First-principles data

1. Ga dangling bond (backed by three N) with the Ga replaced by Si, near the interface of Si3N4 on the polar faces of GaN, distance from interface 1 0.6 Å, within GaN, (0001) Ga-face in contact with Si3N4: HSE (remark: one site in one model) distance from the Si atom to its nearest bonded neighbor, N, in the +2 charge state 1.706 Å, IAO partial charge on Si (charge state +2) 1.46 e